Simulation summary

Calculations on cubic Ti3ScO6 (#199) with r2SCAN+U yield a largest local moment of 0.73 μ_B, a magnetization of 0.31 T and an E(lowest non-FM order) − E(FM) of 6 meV per magnetic atom.
Calculations on triclinic Cu15O20As2 (#2) with r2SCAN yield a theoretical density of 5.95 g cm⁻³ and a cohesive energy of the solid of 4.12 eV/atom.
With r2SCAN+U, we obtain for monoclinic Fe3NiO5F (#4) a largest local moment of 3.89 μ_B, a magnetization of 0.00 T and an E(lowest non-FM order) − E(FM) of -200 meV per magnetic atom.
Calculations on La3Os3O11 (Pn-3) (along: 1 0 0) with r2SCAN yield an ideal tensile strength along ⟨100⟩ of 14.0 GPa and a tensile strain at maximum stress of 7 %.
Calculations on tetragonal PtSi3 (#127) with r2SCAN yield a magnetic moment of 0.0 μB/atom.
Calculations on hexagonal Ta3N2 (#193) with r2SCAN yield a mean atomic volume of 12 Å3/atom.
With r2SCAN+rVV10, we obtain for TiCoZnSb2 (I4/mmm) a magnetic moment of 0.0 μB/atom.
With r2SCAN, we obtain for cubic cobalt diarsenide (#205) a formation energy of -0.1 eV/atom. Measurements on CoAs2 (marcasite, Pnnm) find a formation enthalpy of -22 kcal/mol, or -0.318 eV/atom (298 K).
Calculations on tetragonal Be2Cu3O5 (#131) with r2SCAN+U yield a formation energy of -1.7 eV/atom.
Calculations on orthorhombic Ni2MgH3 (#64) with r2SCAN yield a magnetic moment of 0.0 μB/atom.
Calculations on monoclinic Sb2N2S3F12 (#5) with r2SCAN yield a formation energy of -1.7 eV/atom.
With r2SCAN, we obtain for orthorhombic CuPbO2 (#74) a theoretical density of 8.87 g cm⁻³, an energy above the convex hull of competing phases of 37 meV/atom and a cohesive energy of the solid of 4.07 eV/atom.
Calculations on the (011) surface plane of orthorhombic Mn4MoC2 (#63) with r2SCAN yield an electron work function of 4.4 eV.
Calculations on orthorhombic ordered Ta0.5Nb0.5Sb (#44) with r2SCAN+rVV10 yield a mean atomic volume of 21 Å3/atom.
Calculations on tetragonal Sc2Cu2O5 (#141) with r2SCAN+U yield a magnetic moment of 0.0 μB/atom.
Calculations on the (101) surface plane of tetragonal W4TiSiB2 (#140) with r2SCAN yield a surface energy per unit area of 3.4 J/m².
With r2SCAN+U, we obtain for Ag2Mn3(P2O7)2 (P-1) a calculated electronic band gap of 2.4 eV.
Calculations on trigonal WZr (#150) with r2SCAN (remark: the magnetic order is undecided) yield a largest local moment of 0.48 μ_B, a magnetization of 0.00 T, an absolute value of the spin polarization at EF of 0.00 % and an E(lowest non-FM order) − E(FM) of -2 meV per magnetic atom.
With diffusion Monte Carlo on cohesion (with LDA's fixed nodes), we obtain for rhombohedral BaCs2I4 (#148) a diffusion Monte Carlo cohesive energy of 3.21 eV/atom.
With r2SCAN+rVV10, we obtain for α-PbO2-type tin(IV) oxide (#60) a theoretical density of 7.09 g cm⁻³ and a cohesive energy of the solid of 4.99 eV/atom. In the lab, SnO2 (P42/mnm) shows a cohesive energy of 4.76 eV per atom (heats of formation). In the lab, SnO2 (cassiterite, P42/mnm) shows a density of 7 g/cm³ (synthetic).
Calculations on tetragonal RuAl2O6 (#113) with r2SCAN yield a mean atomic volume of 10 Å3/atom.
With r2SCAN+rVV10, we obtain for monoclinic TaYF8 (#14) a calculated lowest direct bandgap of 6.02 eV.
With r2SCAN+U, we obtain for NaLi3Fe4Mo4O20 (Cm) a rigidity modulus of 26 GPa and a modulus of elasticity in tension of 69 GPa.
Calculations on VSi17N24 (Pm) (double counting: following, bands: pbesol, kelvin: 600) with PBEsol+DMFT at 600 K yield a percentage of magnetic-ion-derived states at the poorer edge of the DMFT gap Eg, reported as 0 if Eg is zero or set by a wide band of 0.00 %.
Calculations on rhombohedral Ti2PN (#166) with r2SCAN+rVV10 yield a theoretical density of 4.78 g cm⁻³, an energy above the convex hull of competing phases of 180 meV/atom, a cohesive energy of the solid of 6.04 eV/atom and a DOS at EF of 0.37 per eV per atom.
With r2SCAN, we obtain for the (11-23) surface of ScTiO3 (R-3) a surface energy per unit area of 1.4 J/m².
Calculations on orthorhombic ZrY2S5 (#26) (spin polarisation off) with r2SCAN+rVV10 yield a formation energy of -2.2 eV/atom.
Calculations on orthorhombic Cu2LiRbCl4 (#23) with r2SCAN+rVV10 yield a theoretical density of 3.10 g cm⁻³, an energy above the convex hull of competing phases of 41 meV/atom and a cohesive energy of the solid of 3.39 eV/atom.
Calculations on BaBiCuF7 (P-1) with r2SCAN yield a mean atomic volume of 14 Å3/atom.
With r2SCAN, we obtain for MnFe3N4 (I-42m) a rigidity modulus of 53 GPa and a modulus of elasticity in tension of 143 GPa.
Calculations on CoNi6Ga (P4/mmm) with r2SCAN yield a formation energy of -0.1 eV/atom.
With r2SCAN+DMFT at 600 K with a fixed double counting, paramagnetic, we obtain for Fe3Co4B3 (P63mc) (double counting: fixed, bands: r2scan, kelvin: 600) a paramagnetic DMFT band gap of 0.0 eV, a DMFT long-time local moment along one axis in the paramagnetic state, maximum over sites of 1.11 μ_B and a largest DMFT instantaneous on-site magnetic moment (z component) of 2.05 μ_B.